| Compound | Symmetry | Theory | Result |
|---|---|---|---|
| USb2S6 | C2/m | r²SCAN + spin-orbit coupling | valence spin splitting 0.00 meV; valence spin splitting coefficient α 0.00 eV Å; conduction spin splitting 0.00 meV; conduction spin splitting coefficient α 0.00 eV Å |
| Sr$_{2}$PdTeO$_{6}$ | C2/m | r2SCAN meta-GGA | r2SCAN gap without the coupling 1.74 eV |
| Rh$_{3}$AgZn$_{4}$ | P4/mmm | r2SCAN meta-GGA | shear modulus 73.3 GPa; Young's modulus 192 GPa; Poisson ratio 0.31; density 10.3 g/cm³; hydrostatic bulk modulus 172 GPa; universal anisotropy index 0.67 |
| Ca2Mg3Pd2 | C2/m | r2SCAN meta-GGA | mean Bader basin volume (Ca) 15.8 Å³; mean Bader basin volume (Mg) 13.0 Å³; mean Bader basin volume (Pd) 44.6 Å³ |
| CaPtCu | Imma | r2SCAN meta-GGA | reflectance (450 nm) 53 %; reflectance (550 nm) 53 %; reflectance (633 nm) 58 %; reflectance (650 nm) 60 % |
| CsNaTiSe$_{3}$ | Cmcm | r²SCAN+rVV10 | electron effective mass 0.88 electron masses |
| AgBiOSe | P4/nmm | r²SCAN shifted to the HSE06 gap + spin-orbit coupling | refractive index at long wavelengths 3.40; electronic permittivity 11.5; refractive index at 589 nm 4.11; birefringence at long wavelengths 0.173; birefringence at 589 nm 0.243; onset of direct absorption at 1 per μm 1.20 eV |
| Ti$_{4}$GeSbN$_{2}$ | P$\bar{6}$m2 | r2SCAN meta-GGA | quadrupole coupling size (Sb) 280 MHz; highest NQR line (Sb) 84.1 MHz; field gradient Vzz (N) -0.34 ×10²¹ V/m²; field gradient's asymmetry (N) 0.00; quadrupole coupling size (N) 0.169 MHz; highest NQR line (N) 0.127 MHz |